PBEsol ΔSCF on r2SCAN+rVV10 geometries gives a C atom (in CH3In; bonded to 3 H and In) of reacted InMe3 (split into CH3In (on Ge) and 2 × CH3 (on Si)) on (100)-oriented Si<sub>0.5</sub>Ge<sub>0.5</sub> in the 2×1 dimer reconstruction with one chemisorbed H at every dimer atom (coverage 0.82 per nm²) (remark: not checked against measurements; one random arrangement of the alloy; other products may be lower) a core-level C 1s binding-energy shift (relative to C bonded to 3 H and In in gaseous InMe3) of -1.10 eV.
r2SCAN+rVV10//rev-vdW-DF2 predicts that the step SiI* + H* → HI* + Si* on the (110) facet of Mo (remark: not checked against measurements) has a reaction energy (each species adsorbed separately) of 1.29 eV.
ωB97M-V//ωB97X-D3(BJ) gives the product complex of the gas-phase ligand exchange TaF5 + Al(N(CH3)2)3 → Ta(N(CH3)2)F4 + Al(N(CH3)2)2F (singlet) (remark: not checked against measurements) an enthalpy at 298 K relative to the separated reactants of -254.5 kJ/mol.
rev-vdW-DF2 predicts that the (011) face of ZrSi<sub>2</sub> (space group Cmcm, #63) (outer planes as cut: Zr/Si2/Zr/Si at depths of 0.0/0.5/1.0/1.2 Å, axes: 3.7 × 14.8 × 3.7 Å) (remark: not checked against measurements) has a work function of 4.03 eV. Measurements on ZrSi2 (Cmcm) find a work function of 3.9 eV.
DFT-r2SCAN gives an O atom (bonded to 1 In, 1 Ga and 2 Zn; to 2 In and 2 Zn without the defect; 2.74 Å from the defect) at an O vacancy holding one H (charge +1; as H on metal; the missing O was bonded to 1 In and 2 Zn; nearest metals Zn at 2.0 Å, Zn at 2.2 Å, In at 2.5 Å, Zn at 3.0 Å and In at 3.1 Å) in non-crystalline In–Ga–Zn oxide with [In]:[Ga]:[Zn] = 2:1:3 (remark: not checked against measurements; a learned potential made the glass; without the cell's charged background, about 0.2 eV higher per unit of positive charge; with the core hole its sign may differ) an initial-state O 1s binding-energy shift (relative to its element's mean in the defect-free film) of -0.62 eV and an initial-state O 1s binding-energy shift (relative to the same atom without the defect) of 0.06 eV.
DFT-PBEsol gives the 180° domain wall on (100) in polar orthorhombic (Pca21) ZrO<sub>2</sub> (with the tetragonal pattern kept and the polar layers shifted by half a cell, strained across the polar axis by 0% along a and -1.5% along b) (remark: not checked against measurements) a wall energy of 416 mJ/m² and a change in polarization across the wall (with oxygen staying in its cation tetrahedron) of 114.6 μC/cm².
PBE0-D3(BJ)/SMD//B3LYP-D4 predicts that the aqueous Hf(OH)<sub>2</sub>F-OHf(OH)<sub>3</sub> + H<sub>2</sub>O<sub>2</sub> reaction (Hf–O cleaved, etchant O–O bond preserved, HfO<sub>2</sub> cluster model) (3 further explicit waters, etchant at 1 mol/L, a path on which the metal first binds the new group) (remark: this method missed its lab check; includes the metal's uptake of water; the metal may hold too few waters; forms with a further bridge, which can be much lower, were left out) has a Gibbs energy of the reactant complex relative to the separated reactants (25 °C) of -51.8 kJ/mol, a Gibbs energy of the first intermediate relative to the separated reactants (with the bond whole and a new group other than water on the metal, 25 °C) of -60.9 kJ/mol, a Gibbs energy of the second intermediate relative to the separated reactants (with the bond whole and a new group other than water on the metal, 25 °C) of -96.9 kJ/mol, a Gibbs energy of the third transition state relative to the separated reactants (2 H transfers, 25 °C) of -49.5 kJ/mol, a Gibbs energy of the third intermediate relative to the separated reactants (with the bond whole and a new group other than water on the metal, 25 °C) of -47.9 kJ/mol and a Gibbs energy of the fourth intermediate relative to the separated reactants (with the bond whole and a new group other than water on the metal, 25 °C) of -48.3 kJ/mol.
PBE0-D3(BJ)//ωB97X-D3(BJ) predicts that the gas-phase dissociative electron attachment e⁻ + ZnH(OiPr) → ZnH⁻ + OiPr (remark: not checked against measurements) has a thermochemical threshold energy at 0 K of 2.82 eV.
HSE06-D3(BJ)//r2SCAN+rVV10 with a ωB97M-V cluster correction gives the etch step (*O)SiF3 + FNO(g) → *ONO + SiF4(g) (FNO breaking the last Si-O back bond; once the site has reacted with 1 HF) on (0001)-oriented α-quartz (SiO<sub>2</sub>) with surface fluorine at an areal density of 9.7 atoms/nm² (1.44 nm² cell) (remark: r2SCAN+rVV10 missed its lab check on barriers; a lower path may exist) an activation barrier (from the adsorbed state) of 1.09 eV, a transition-state energy (relative to the separated reactants) of 0.95 eV, a reverse barrier (from the adsorbed products) of 1.18 eV and an overall barrier (largest rise from any state to a later one, desorption included) of 1.09 eV.
PBEsol on rescaled r2SCAN geometries predicts that a free-standing 1.17 nm thick (001) film of TaAs (space group I41md) (8 atomic layers, unlike faces with the top one Ta-terminated, 300 K, current along the more conductive in-plane <100> axis) (remark: not checked against measurements; a lower magnetic state may have been missed) has a ballistic conductance per width (Fermi level shifted by -0.2 eV) of 7.75 G₀/nm, a ballistic conductance per width (Fermi level shifted by -0.1 eV) of 8.00 G₀/nm, a ballistic conductance per width (Fermi level shifted by +0.1 eV) of 5.96 G₀/nm and a ballistic conductance per width (Fermi level shifted by +0.2 eV) of 5.44 G₀/nm.
DD-PBE0 predicts that nitrogen incorporated in place of oxygen in the amorphous InGaZnO<sub>4</sub> network (at an O site originally bonded to Ga at 1.84 Å, Zn at 1.96 Å, In at 2.19 Å) (remark: a learned potential made the glass; not checked against measurements, and a related check on crystals missed; one site in one model; includes a lasting rearrangement of the glass) has a reaction energy of filling the O vacancy (negative if favourable) (from ½N2, charge 0 when empty and -1 when filled, Fermi level at the conduction band minimum) of -0.30 eV and a reaction energy of filling the O vacancy (negative if favourable) (from ½N2, charge +2 when empty and -1 when filled, Fermi level at the conduction band minimum) of -0.41 eV.
transition-state theory on r2SCAN+rVV10 (no better than guessing on published processes) predicts that the initial uptake of bis(cyclopentadienyl)dihydridomolybdenum with no inhibitor on H/Si(100)-(2×1) (1 H per dimer atom) vs a-SiO<sub>2</sub> (OH density 4.1 nm⁻²) (precursor at 10 Pa) (remark: this method missed its lab check on sticking probabilities; first steps on ideal surfaces, not a film's selectivity; one patch of a glass that a learned potential made; the limits are for a further step that takes 1 s or no time; the slab has a lower form; this approach missed its lab check on selectivity; uptake on H-terminated Si is rough; uptake on SiO2 may be too high) has a lower limit of log10 of the uptake rate on H-terminated Si over that on SiO2 (150 °C) of -17.1, a lower limit of log10 of the uptake rate on H-terminated Si over that on SiO2 (250 °C) of -10.0, a upper limit of log10 of the uptake rate on H-terminated Si over that on SiO2 (150 °C) of -9.6 and a upper limit of log10 of the uptake rate on H-terminated Si over that on SiO2 (250 °C) of -7.8.
HSE06 on r2SCAN geometries gives an O atom (bonded to 3 In and 1 Zn; 3.48 Å from the defect) at interstitial H (charge -1; as H on metal; nearest metals In at 1.8 Å, Ga at 1.8 Å, In at 3.1 Å, Ga at 3.1 Å and In at 3.4 Å) in amorphous In-Ga-Zn oxide (In:Ga:Zn = 3:1:1) (remark: such values missed their lab check; a learned potential made the glass; usually not the lowest form at this charge) a quadrupole coupling C_Q of ¹⁷O of -2.33 MHz.
PBEsol on rescaled r2SCAN geometries predicts that a free-standing 1.19 nm thick (101) film of WSi2 (space group I4/mmm) (12 atomic layers, both faces Si-terminated and cut 0.99 Å above the next W layer, 300 K, current along [010]) (remark: not checked against measurements) has a ballistic conductance per width (Fermi level shifted by -0.2 eV) of 9.17 G₀/nm, a ballistic conductance per width (Fermi level shifted by -0.1 eV) of 8.41 G₀/nm, a ballistic conductance per width (Fermi level shifted by +0.1 eV) of 6.85 G₀/nm and a ballistic conductance per width (Fermi level shifted by +0.2 eV) of 5.47 G₀/nm.
r2SCAN ΔSCF on r2SCAN+rVV10 geometries predicts that a surface Si atom (bonded to 3 Si, and to Cl of the adsorbate; 0.3 Å below the adsorbate-free surface's top heavy atom; one of 3 alike) beside reacted InCl3 (split into In (on Si) and 3 × Cl (on Si)) on bare (100)-oriented silicon surface with asymmetric dimers in a primitive (2×2) pattern (coverage 0.85 per nm²) (remark: its lab check passed, but had no case like this; other products may be lower) has a core-level Si 2p3/2 binding energy (from the vacuum level of the adsorbate-free surface, calibrated to one measured line) of 105.18 eV, a core-level Si 2p3/2 binding-energy shift (relative to the substrate's own line) of 0.93 eV, an initial-state part of the Si 2p3/2 shift (relative to the substrate's own line) of 0.78 eV and a final-state (screening) part of the Si 2p3/2 shift (relative to the substrate's own line) of 0.15 eV.
ωB97M-V/SMD//B3LYP-D4 with no outer waters gives [CoF(H<sub>2</sub>O)<sub>5</sub>]²⁺ in aqueous solution (octahedral, singlet) a HOMO energy of -12.434 eV, a LUMO energy (may be a diffuse state) of -1.169 eV, a continuum solvation energy of -1010.8 kJ/mol and a dipole moment (about the center of mass) of 7.07 D.
DD-RSH-CAM gives Ru<sub>La</sub> in hexagonal La<sub>2</sub>O<sub>3</sub> (remark: a further charge may be stable) a lowest stable charge of -3 e.
rev-vdW-DF2 gives H<sub>2</sub>O adsorbed on the Ir(211) surface (remark: this method missed its lab check on binding energies) a harmonic free energy of adsorption at 10 Pa (200 °C) of 0.33 eV, a harmonic free energy of adsorption at 10 Pa (300 °C) of 0.54 eV and a harmonic free energy of adsorption at 10 Pa (400 °C) of 0.74 eV.
RPBE on rescaled rev-vdW-DF2 geometries predicts that one O dopant at a first-layer Ta lattice site of the Ta(110) slab (O relaxes off the site) (remark: the same calculation in rev-vdW-DF2 missed its lab check on pure metals; metastable, as the impurity lies lower away from the site) has a substitution energy (O taken from gaseous H2O minus H2, Ta returned to solid Ta) of -0.95 eV and a segregation energy (from the like site 4.6 Å deep, negative if this site is favored) of -1.87 eV.
LAK ΔSCF on r2SCAN geometries gives an O atom (neighbours Ga at 1.86 Å (which has 4 O), Zn at 1.98 Å (4 O), In at 2.19 Å (6 O), In at 2.21 Å (5 O); 3.99 Å from the defect) at an O vacancy (charge 0; the missing O was bonded to 3 In and 1 Zn; nearest metals In at 1.7 Å, In at 1.9 Å, Zn at 2.2 Å, In at 2.7 Å and In at 3.5 Å) in non-crystalline In–Ga–Zn oxide with [In]:[Ga]:[Zn] = 5:1:3 (remark: not checked against measurements; a learned potential made the glass) a core-level O 1s binding-energy shift (relative to its element's mean in the defect-free film) of 0.55 eV.
ωB97X-D3(BJ) gives gaseous Rh(hfac) (name: (hexafluoroacetylacetonato)rhodium) (remark: a ground state's spin is unsure) a zero-point energy of 1.836 eV.
DFT-HSE06 gives the Ga<sub>Zn</sub>-V<sub>Zn</sub> complex in wurtzite ZnO (space group P6<sub>3</sub>mc, #186) (charge +1, spin 1, about Cs symmetry, nucleus: Zn with 4 O at 1.94 to 2.00 Å, 2.0 Å from the atom with the most spin, mean of 2 alike, the lower in isotropic coupling's size of 2 such) (remark: the isotropic part lacks core polarization) an isotropic ⁶⁷Zn hyperfine coupling a of -9.24 MHz and an axial ⁶⁷Zn hyperfine coupling b (A∥ = a + 2b) of -0.86 MHz.
r2SCAN-D4//PBE0-D3(BJ) gives the gas-phase reaction GeCl4(OMe2) → GeCl4 + Me2O (remark: not checked against measurements; a ligand is only loosely held) a bond dissociation enthalpy at 298 K of 12.5 kJ/mol.
ωB97M-V//ωB97X-D3(BJ) gives gaseous BH3(NHMe2) (name: (dimethylamine)trihydridoboron) a change in the cation's energy on relaxing from the neutral's geometry of -1.46 eV.
DFT-PBEsol gives the band of the rock of CH3 bonded to Si (mixed with the bend of OH bonded to two Al; the highest in wavenumber of 3 such; 3 modes per cell) at the reacting site after the step O-H* + SiMe3Cl → O-SiMe3* + HCl on hydroxyl-terminated α-Al<sub>2</sub>O<sub>3</sub>(0001) (15.3 μ-OH/nm²) (1.4 nm² cell) (remark: not checked against measurements; the product may have lower forms; rough, from few k-points) an infrared intensity (per cell, summed over both in-plane directions) of 250 km/mol.
r2SCAN + spin-orbit coupling + Boltzmann transport with a constant mean free path gives SrIn4 (space group C2/m) (r2SCAN structure, axes b < c < a) (remark: not checked against measurements) a transverse orbital magnetoresistance Δρ/ρ (averaged over three axes, with field times mean free path at 100 T nm) of 4.0 %, a transverse orbital magnetoresistance Δρ/ρ (averaged over three axes, with field times mean free path at 1000 T nm) of 92 %, a longitudinal orbital magnetoresistance Δρ/ρ (averaged over three axes, with field times mean free path at 100 T nm) of 1.9 % and a longitudinal orbital magnetoresistance Δρ/ρ (averaged over three axes, with field times mean free path at 1000 T nm) of 35 %.
r2SCAN+rVV10 predicts that a surface Pt atom (bonded to 9 Pt, and to C of the adsorbate; 0.1 Å above the adsorbate-free surface's top heavy atom; one of 3 alike) beside the adsorbed product of the step Ru(dmbd)(CO)3 → Ru(dmbd)(CO)2* + CO* (dmbd = 2,3-dimethylbutadiene) on bare Pt(111) (coverage 0.94 per nm²) (remark: the program warned about the relaxation's electronic state; the product may have lower forms) has a shortest bond length Pt-Pt of 2.73 Å, a longest bond length Pt-Pt of 2.90 Å and a bond length Pt-C (to the adsorbate) of 2.07 Å.
LAK on r2SCAN geometries predicts that a Zn atom (neighbours O at 1.94, 1.98 and 2.05 Å; nearest metal Ga at 2.55 Å; 1.72 Å from the defect) at an O vacancy (charge +1; the missing O was bonded to 1 Ga and 2 Zn; nearest metals Ga at 1.6 Å, Zn at 1.7 Å, Zn at 2.6 Å, Ga at 3.0 Å and Zn at 3.7 Å) in amorphous In-Ga-Zn oxide (In:Ga:Zn = 1:3:6) (remark: not checked against measurements; a learned potential made the glass; the isotropic part lacks core polarization; this form is never the stable one in HSE06) has an isotropic ⁶⁷Zn hyperfine coupling of 305 MHz, a principal ⁶⁷Zn hyperfine value (smallest in size) of 290 MHz, a principal ⁶⁷Zn hyperfine value (middle in size) of 293 MHz and a principal ⁶⁷Zn hyperfine value (largest in size) of 332 MHz.
ωB97M-V//PBE0-D3(BJ) predicts that the gas-phase reaction Ti(CH3CH(CH3)O)4 → Ti(CH3CH(CH2)O)(CH3CH(CH3)O)2 + CH3CH(CH3)OH (remark: not checked against measurements) has a reaction enthalpy at 298 K of 217.6 kJ/mol.
ωB97M-V//ωB97X-D3(BJ) gives the gas-phase electron-impact dissociative ionization e + ZnCl(NC<sub>4</sub>H<sub>8</sub>) → Zn(NC<sub>4</sub>H<sub>8</sub>)⁺ + Cl + 2e (ligand: pyrrolidino) (remark: not checked against measurements) a thermochemical threshold energy at 0 K of 11.63 eV.
DFT-PBEsol gives Mn on Ga's site in wurtzite GaN (space group P63mc) (charge -1, 5 unpaired electrons) an on-site force constant of Mn (softest direction) of 11.1 eV/Å², an on-site force constant of Mn (intermediate direction) of 11.1 eV/Å² and an on-site force constant of Mn (stiffest direction) of 11.5 eV/Å².
PBEsol on r2SCAN+rVV10 geometries predicts that a T-phase (P4mm) PbTiO<sub>3</sub> (001) layer between two grounded Ir (001) contacts (17 cation planes thick, ending in TiO2, fcc Ir strained to fit the film, abrupt single-domain model) (remark: the same calculation in r2SCAN+rVV10 missed its lab check; carriers spilled into the film in r2SCAN+rVV10, so barriers and fields reflect a pinned band edge, not the interface; includes any change in the interface's bonding) has a change in the electron barrier on polarization switching (pointing away from the electrode minus toward it) of 0.72 eV.